Cs3 Na2 O5 Ta1 in C2/c by an optimally tuned hybrid (PBE-based) -> tuned share of exact exchange at short range 25.1 %, spread of the Wannier function that it's tuned on 3.60 Å²
alpha-Se₂Br₂ by r2SCAN+rVV10 -> net moment 0.0 μB/atom
P1 Pa1 Pt1 in I4₁md, element: Pt by r2SCAN -> mean screening shift of Pt 4f7/2 0.68 eV
MgPt2Be in P4/mmm by r2SCAN -> volume 13 Å³/atom
LiPdBi in F-43m by r2SCAN -> volume 21 Å³/atom
Pd1 S2 in Pbca by HSE06 -> theoretical least direct gap 2.40 eV, density 4.27 g/cm³, energy above competing phases -34 meV/atom; vs measured: density 4.75 g/cm³
W2N3H in P63/mmc by rev-vdW-DF2 -> density 12.11 g/cm³, energy above competing phases 30 meV/atom, states at Fermi level 0.23 per eV per atom
Be1 Na2 O4 Ti1 in Pc by HSE06 -> theoretical band gap 6.1 eV
Al1 Cu3 Sn1 in P-6m2 by PBEsol -> volume 15 Å³/atom
Cl4 Ga1 Hg1 in P-1 by the Bethe-Salpeter equation (on r2SCAN's bands) -> total oscillator strength of the first bright exciton 1.17 per nm³, height of the lowest singlet exciton above the lowest triplet 797.3 meV, binding energy of the lowest singlet exciton by the Bethe-Salpeter equation 1.092 eV, height of the first bright exciton above the lowest singlet 0.000 meV
double perovskite Sr₂MgWO₆ in I4/m, temperature: 300 by r2SCAN -> lattice thermal conductivity in its best direction at 300 K by the Boltzmann equation in r2SCAN 2.95 W/(m K), mean lattice thermal conductivity with one isotope of each element at 300 K by the Boltzmann equation in r2SCAN 2.69 W/(m K), share of the heat-carrying phonons' scattering that is by four-phonon collisions at 300 K by the Boltzmann equation in r2SCAN 19 %, free path beyond which half of the heat is carried at 300 K by the Boltzmann equation in r2SCAN 2.6 nm
Fe1 In3 O6 in Ia-3 by r2SCAN+U -> mean electron mass 0.27 m_e
Cs1 Sn5 in P6/mmm by r2SCAN+rVV10 -> density 6.09 g/cm³, energy above competing phases 120 meV/atom, cohesive energy 3.12 eV/atom, states at Fermi level 0.47 per eV per atom
TiRuP2 in P-6m2 by r2SCAN -> energy of formation -0.7 eV/atom
As2 Ga2 K2 O7 in R-3m, gap: G0W0 by the Bethe-Salpeter equation (on r2SCAN's bands) -> binding energy of the lowest singlet exciton by the Bethe-Salpeter equation 1.489 eV, height of the first bright exciton above the lowest singlet 0.000 meV, separation of the lowest singlet from the first that isn't dark 0.000 meV, total oscillator strength of the first bright exciton 4.47 per nm³, best-polarised oscillator strength of the first bright exciton 6.7 per nm³, height of the lowest singlet exciton above the lowest triplet 958.1 meV
Au4 P2 S6 in C2/m by r2SCAN+D4 -> volume 23 Å³/atom